We ran DFT (PBE) on TlMgLaMoO6 in F-43m (on the lattice of KMgLaMoO6) and found that its calculated direct gap Eg,dir is 1.614 eV.
When Ca2ScTaO6 in Pmm2 is calculated with DFT (PBE), the lowest zone-centre optic mode frequency (negative when imaginary) is 54.28 cm⁻¹, the average ε∞ is 4.409 and the directionally averaged long-wavelength refractive index is 2.100.